{"formula": "atomic oxygen on a +6.5% strained Ag(111) surface", "xc": "the mean of r²SCAN and BEEF-vdW", "O adsorption energy at 1/4 ML [eV]": -0.73, "change in work function at 1/4 ML [eV]": 1.03, "energy of swapping the top two layers under oxygen [eV/atom]": 0.00}
{"formula": "iridium Σ11(113) boundary hosting oxygen in interstitial void no. 3", "xc": "LDA (VASP, on a learned potential's structure, mesh ang: 32)", "segregation energy per defect [eV]": -1.07}
{"formula": "platinum diffusion step along Si(2+)-O-Si(4+) at the SiO2-on-Si(110) interface with +0.5% applied strain (model D, across 30, Si-O-Si angle 163 degrees)", "xc": "HSE06 (CP2K, on relaxed structures, auxiliary basis: admm-tz2p)", "formation energy relative to the atom in crystalline Si [eV]": 2.18}
{"formula": "O on Al–Rh–Al(111) under +2% strain", "xc": "r²SCAN (VASP, free layers: 2, k points: 16, layers: 4)", "O adsorption energy at 1/4 ML [eV]": -4.47, "change in work function at 1/4 ML [eV]": 0.11}
{"formula": "atomic oxygen on a +2.5% strained Pt(111) surface", "xc": "PET-MAD (a learned potential)", "O adsorption energy at 1/4 ML [eV]": -2.30, "O adsorption energy from 1/4 to 1/2 ML [eV]": -1.70, "O adsorption energy from 1/2 to 1 ML [eV]": -0.71, "upright O vibration at 1/4 ML [cm⁻¹]": 424}
{"formula": "Ru (10-12) grain boundary", "xc": "r²SCAN (our DFT code, on a learned potential's structure, mesh ang: 28, transmission mesh ang: 130)", "specific resistance [fΩ m²]": 0.541}
{"formula": "a-Ti0.50Si0.50/Si contact sample #1 with Si-site As in the film (site #1, neighbors 4 × Ti, 1 × Si)", "xc": "r²SCAN (our DFT code, on VASP's structure)", "segregation energy from the bulk [eV]": -1.06, "shift of the electron barrier [eV]": 0.031}
{"formula": "oxygen on a monolayer of Mo on W(110), after 3 L of O2 at 300 K", "xc": "the mean of r²SCAN and BEEF-vdW", "adsorption energy of the last O atoms [eV]": -4.02, "mean O adsorption energy [eV]": -4.15}
{"formula": "O_ads on Ir(111) (O2 dose 100 L, dosing temperature 300 K)", "xc": "kinetic Monte Carlo on BEEF-vdW (Quantum ESPRESSO)", "oxygen coverage [ML]": 0.55}
{"formula": "B substituting for Si in plane 4 (site 1, 4 Si neighbors) at the a-Ti0.50Si0.50/Si interface, wide sample 1", "xc": "r²SCAN (VASP, unrelaxed)", "segregation energy from the bulk [eV]": -0.75, "shift of the electron barrier [eV]": 0.296}
{"formula": "Ga for Si in plane 1 (site 3, with 2 Ti and 3 Si as neighbours) at a contact of amorphous Ti0.50Si0.50 on Si, sample 15", "xc": "r²SCAN (our DFT code, on VASP's structure, k points: 4)", "segregation energy from the bulk [eV]": -0.97, "shift of the electron barrier [eV]": 0.085}
{"formula": "H3Si–SiH2Cl bond insertion by Al(OH)", "xc": "CCSD(T) at the basis limit", "insertion barrier [kJ/mol]": 98.55, "reaction energy [kJ/mol]": -65.67, "singlet-triplet gap of the attacker [kJ/mol]": 295.92}
{"formula": "Σ3 (110) twist boundary in copper with carbon replacing the host atom at the open site and sulfur replacing the one at the tight site", "xc": "r²SCAN", "segregation energy per defect [eV]": -0.64, "boundary energy [J/m²]": 0.0700, "excess volume [Å]": 1.03, "specific resistance [fΩ m²]": 0.991}
{"formula": "O/Rh(111) at -2% strain after exposure to 10 L of O2 at 370 K", "xc": "the mean of r²SCAN and BEEF-vdW", "adsorption energy of the last O atoms [eV]": -1.75, "mean O adsorption energy [eV]": -1.81}
{"formula": "As impurity occupying Si site 1 in layer 5 of an amorphous Ti0.50(Si,Ge)0.50 contact to Si0.5Ge0.5 (3 Ge and 1 Si neighbors, wide sample 4)", "xc": "r²SCAN", "volume added by the dopant [Å³]": 3.54, "energy left once the dopant is taken out [eV]": 0.00024, "volume change left once the dopant is taken out, in size [Å³]": 0.30}
{"formula": "substitutional In on Si site 4 (2 Co and 3 Si neighbors) in layer 2 of the a-Co0.50Si0.50/Si interface (sample 1)", "xc": "HSE06 with spin–orbit coupling", "segregation energy from the bulk [eV]": -1.26, "shift of the electron barrier [eV]": -0.120}